DFT results

Crystal	System	Method	Remark	Result
hydroxylated α-Al2O3(0001) surface with 15.3 bridging OH groups per nm²	N atom (in C9H24HfN3; bonded to 2 C and Hf; one of 3 alike) of the adsorbed product of the step O-H* + Hf(NEtMe)4 → O-Hf(NEtMe)3* + HNEtMe, areal coverage of 0.73 per square nanometer	PBEsol ΔSCF on r²SCAN+rVV10 geometries	its lab check passed, but had no case like this; the product may have lower forms	N 1s core-level binding energy (CLBE, from the surface's pre-adsorption vacuum level, aligned to one measured peak) 401.42 eV
adsorbate-free Cu(111)	N atom (bonded to N and 2 C, and to Cu of the surface) of intact adsorbed Me2NNH2, areal coverage of 1.14 per square nanometer	r²SCAN ΔSCF on r²SCAN+rVV10 geometries	its lab check passed, but had no case like this; the hole is probably overscreened in this small cell	N 1s core-level binding energy relative to E_F (calibrated against one experimental peak) 401.11 eV
hydroxylated α-cristobalite SiO2(101) (single silanols, 4.9 OH/nm²)	N atom (in a molecule with no bond to the surface; bonded to 2 N; accepting 2 H bonds from O) of intact adsorbed benzotriazole, areal coverage of 0.61 per square nanometer	HSE06 ΔSCF on r²SCAN+rVV10 geometries	its lab check passed, but had no case like this	N 1s core-level binding energy (CLBE, from the surface's pre-adsorption vacuum level, aligned to one measured peak) 406.46 eV
adsorbate-free Co(0001)	N atom (bonded to 2 C and Si, and to Co of the surface; one of 2 alike) of intact adsorbed SiMe2(NMe2)2, areal coverage of 1.19 per square nanometer	RPBE ΔSCF on r²SCAN+rVV10 geometries	its lab check passed, but had no case like this; the hole is probably overscreened in this small cell	N 1s core-level binding energy relative to E_F (calibrated against one experimental peak) 399.52 eV
Ru(0001) slab with H adatoms in threefold fcc sites at full monolayer coverage	N atom (in C3H2CoNO4; bonded to H, O and Co, and to Ru of the surface) of reacted Co(CO)3(NO) (turned into C3HCoNO4 (with H from the slab, on H and Ru)), areal coverage of 0.99 per square nanometer	r²SCAN ΔSCF on r²SCAN+rVV10 geometries	its lab check passed, but had no case like this; other products may be lower	N 1s core-level binding energy relative to E_F (calibrated against one experimental peak) 399.26 eV
bare (100) face of TiN	surface N atom (bonded to 5 Ti, and to Ga of the adsorbate; level with the adsorbate-free surface's top heavy atom) beside intact adsorbed GaMe3, areal coverage of 0.86 per square nanometer	PBEsol ΔSCF on r²SCAN+rVV10 geometries	its lab check passed, but had no case like this	N 1s core-level binding energy relative to E_F (calibrated against one experimental peak) 397.38 eV; E_B(N 1s) − E_B(substrate N 1s) -0.05 eV
(0001) face of beta-Si3N4 bearing 6.0 NH2 and 6.0 NH species per square nanometre	surface N atom (bonded to H and Si, and to Si of the adsorbate; accepting an H bond from N, donating an H bond to N; level with the adsorbate-free surface's top heavy atom) beside the adsorbed product of the step N-H* + Si(nPr)(OMe)3 → N-Si(nPr)(OMe)2* + MeOH, areal coverage of 0.67 per square nanometer	HSE06 ΔSCF on r²SCAN+rVV10 geometries	its lab check passed, but had no case like this; the product may have lower forms	N 1s core-level binding energy (CLBE, from the surface's pre-adsorption vacuum level, aligned to one measured peak) 401.39 eV; E_B(N 1s) − E_B(substrate N 1s) 0.95 eV
amorphous InGaZnO4 with 6.9 OH per nm²	N atom (in C8H25N4Zr; bonded to H, 2 C and Zr) of reacted Zr(NMe2)4 (turned into C8H25N4Zr (with H from the slab, on Ga and O)), coverage 0.86 per nm²	PBEsol ΔSCF on r²SCAN+rVV10 geometries	its lab check passed, but had no case like this; one small patch, and a learned potential made the glass; the surface is metastable, as it has a lower form; other products may be lower	N 1s core-level binding energy (CLBE, from the surface's pre-adsorption vacuum level, aligned to one measured peak) 404.84 eV
adsorbate-free Mo(110)	N atom (bonded to N and O, and to 2 Mo of the surface) of intact adsorbed N2O, areal coverage of 0.89 per square nanometer	RPBE ΔSCF on r²SCAN+rVV10 geometries	at best metastable, as a reacted form is lower	N 1s core-level binding energy relative to E_F (calibrated against one experimental peak) 399.86 eV
adsorbate-free Ir(111)	N atom (in H3N2; bonded to H and N, and to 2 Ir of the surface) of the adsorbed product of the step N2H4 → NHNH2* + H* (N2H4 dissociates at a bond to H), areal coverage of 0.98 per square nanometer	r²SCAN ΔSCF on r²SCAN+rVV10 geometries	the product may have lower forms	N 1s core-level binding energy relative to E_F (calibrated against one experimental peak) 399.65 eV
gaseous nitrosyl fluoride (FNO)	N atom (bonded to O and F), isolated-molecule calculation	RPBE ΔSCF on r²SCAN+rVV10 geometries	-	vacuum-referenced N 1s core-level binding energy calibrated against one experimental peak 412.65 eV; E_B(N 1s) − E_B(N 1s of N bonded to 3 H in gas-phase NH3) 7.13 eV
bare (110) face of NiAl	N atom (in H7NSi3; bonded to 3 Si, and to Al of the surface) of reacted trisilylamine (split into H7NSi3 (on Al and Ni) and 2 × H (on Ni)), areal coverage of 1.08 per square nanometer	r²SCAN ΔSCF on r²SCAN+rVV10 geometries	its lab check passed, but had no case like this; other products may be lower	N 1s core-level binding energy relative to E_F (calibrated against one experimental peak) 397.73 eV